compound	symmetry	case	experiment	method	remark	result
Bi2Se2Te	I4/mmm	-	-	SevenNet-0 (machine-learned potential)	doubtful: it relaxed to a cell whose proportions differ from the given one's by over 8%	lowest q = 0 optical phonon frequency ν<sub>opt</sub> (minus sign if imaginary) -50.00 cm⁻¹
AlB2-type VB2	P6/mmm	-	formation enthalpy = -203.9 kJ/mol, or -0.7044 eV/atom (hexagonal)	DFT-LDA	-	formation energy -0.80 eV/atom
Hg4SSe2Te	C2/m	on the lattice of Sn4SSe2Te	-	r²SCAN	-	theoretical band gap 0.00 eV
CoNi<sub>3</sub>Ga<sub>4</sub>Ge<sub>4</sub>	I-42m	-	-	GGA-PBEsol	-	lowest q = 0 optical phonon frequency ν<sub>opt</sub> (minus sign if imaginary) 98.64 cm⁻¹